Computed values

When the (112̄0) facet of trigonal Al₄AsN₂P (P3m1, trigonal) (3.5 Å thick layer) is calculated with r²SCAN, the surface energy σ is 0.31 J/m².

We ran PBEsol on monoclinic Mo₆V (C2/m, monoclinic) and found that its DOS within ~0.4 eV of E_F is 0.587 states/eV per atom.

We ran HISS on the (100) facet of tetragonal PbS₅Sn₄ (I4, tetragonal) (9.1 Å thick layer) (remark: doubtful: the cells may differ in a second way, such as a distortion that only some of them made, so their differences needn't come from the stated change) and found that its computed E_gap is 1.87 eV.

When Br_S (site 5 of 5) in monoclinic HgPb₂S₅Sn₂ (Cm, monoclinic) (1 of 15 replaced) is calculated with r²SCAN, the lattice parameter a is 7.354 Å, the length of lattice vector b is 4.236 Å, the cell length c is 17.19 Å, the average distance from the impurity site to the 6 nearest atoms is 3.195 Å and the relative variation of the volume per atom is 3.292 %.

We ran PBEsol+SOC on cubic CoFeTiV (F4̄3m, cubic) and found that its DOS within ~0.2 eV of E_F is 0.983 states/eV per atom, its maximum site-projected spin moment is 1.052 μB and its magnitude of the largest atomic orbital magnetic moment is 0.040 μB.

When neutral v_Te in tetragonal SbTeU (P4/nmm, tetragonal) (24-atom simulation cell) is calculated with PBEsol, the average outward displacement of the defect's nearest neighbors is 0.022 Å and the maximum host-atom displacement is 0.041 Å.

We ran r²SCAN on Pd6CuAl2 (Fmmm) and found that its average volume per atom is 14.1 Å³/atom.

We ran HISS on LiTlHgTe2 (C2/m) and found that its electron effective mass m* is 0.21 m₀.

We ran PBEsol on neutral Laᵢ in tetragonal Ga₃InLa₂Ni₄ (P4̄m2, tetragonal) (30-atom supercell, elemental reference states) and found that its defect formation energy is 2.31 eV.

When Sn_Ga in tetragonal AgGaPdPt (P4mm, tetragonal) (1 of 8 replaced) is calculated with HSE06, the energy of substitution is 0.97 eV.

We ran r2SCAN+rVV10 on Pb_In in tetragonal In₂Ir₅Sn₅ (I4mm, tetragonal) (1 of 6 replaced) (remark: doubtful: the average over energy may be far from the value at the Fermi level itself, and can even change the other way) and found that its DOS within ~0.4 eV of E_F is 0.385 states/eV per atom.

When the (10-10) surface of Zr3Mn3Ge2Si (P-62m) (17.0 Å film) is calculated with HSE06, the DOS within ~0.2 eV of E_F is 0.262 states/eV per atom, the spin polarization around the Fermi energy is -8.06 % and the maximum site-projected spin moment is 3.806 μB.

When B1 aluminum nitride is calculated with DD-r2SCANH, the computed largest energy gap near the Fermi level is 7.104 eV and the computed HOMO-LUMO gap is 7.104 eV. When AlN (wurtzite, P63mc) is measured, the band gap is 6.2 eV (298 K).

When monoclinic Ca₂Mn₃O₈ (C2/m, monoclinic) is calculated with HSE06 (remark: not the ground state), the mean separation ⟨d⟩ between manganese and its 4 closest neighbors is 1.870 Å.

We ran PBEsol on monoclinic Al₂OS₅Si₂ (Cm, monoclinic) and found that its modulus of rigidity (Hill average) is 47.90 GPa, its Hill-averaged Young's modulus is 119.7 GPa, its highest phonon frequency at q = 0 for the cell used in the calculation is 730.5 cm⁻¹, its ΔE_mix vs. P3̄1m AlSiO₃ and P3̄1m AlSiS₃ is 61.98 meV/atom, its polycrystalline Poisson's ratio ν (Hill average) is 0.250 and its longitudinal sound velocity v_l (polycrystalline) is 7.239 km/s.

We ran HSEsol on the (0001) surface of Bi2Se3 (R-3c) (9.7 Å film) (remark: doubtful: it includes the strain energy of another functional's geometry) and found that its surface energy σ is 0.35 J/m².